formula & case & method & computed HOMO-LUMO gap [eV] \\
\hline
andalusite (Al2SiO5) & nickel substitutional on aluminum (Ni_Al) (6-fold site), 1 in every 8 substituted & r²SCAN & 1.295 \\